AlHI/NiAl(100) (Al-terminated)
functional: RPBE//rev-vdW-DF2
remark: the same calculation in rev-vdW-DF2 missed its lab check; some starts fell apart, so it may be short-lived
formation energy relative to Al(s) and HI(g): -2.18 eV

H interstitial near the interface between HfO2 and In-terminated InP(001), 4.3 Å into the amorphous HfO2 from interface 1, the upper cation-terminated (001) face of InP against HfO2, bonded to 1 O at charge +1, bonded to 3 Hf at charge -1, Fermi level at the VBM of InP, against H2 molecules
functional: HSE
remark: one site in one model; includes a wider rearrangement of the stack; not checked against measurements
E_form(q = +1): -1.65 eV

substitutional carbon defect (C_Si) near the Al2O3-on-SiC interface (4H polytype, (0001) plane), 0.6 Å into the 4H-SiC from interface 2, the C face, (000-1), of 4H-SiC against Al2O3, at a site bonded to 4 C, Fermi level at the VBM of 4H-SiC, against graphite and Si
functional: HSE
remark: one site in one model; includes a wider rearrangement of the stack; not checked against measurements
E_form(q = +2): 0.85 eV
E_form(q = +1): 2.40 eV
E_form(q = 0): 4.14 eV
E_form(q = -1): 5.54 eV

NH2NH on Mo(110) with 12.5 preadsorbed CO per nm², periodic surface cell of 1.12 square nanometres
functional: optB88-vdW//rev-vdW-DF2
remark: the same calculation in rev-vdW-DF2 missed its lab check on clean surfaces
energy of formation from NH3(g) and H2(g): 0.29 eV
E_ads − E_ads(clean surface), positive if weaker: 0.69 eV